First-principles data

BaSrGeS4 in P21/m; r²SCAN+rVV10; elastic stiffness constant C44: 20.6 GPa; elastic stiffness constant C55: 28.1 GPa; elastic stiffness constant C66: 7.6 GPa; elastic stiffness constant C15: -17.5 GPa; elastic stiffness constant C25: 1.5 GPa; elastic stiffness constant C35: 7.0 GPa
PbCu₂O₂ in #15; r2SCAN; electron density-of-states effective mass: 0.44 m₀; conduction-band effective DOS at 300 K: 7.2e+18 cm⁻³; E_CB2 − E_CB1: 0.89 eV; hole mass: 2.3 m₀; valence band DOS mass: 8.0 m₀; effective density of states for holes at T = 300 K: 5.6e+20 cm⁻³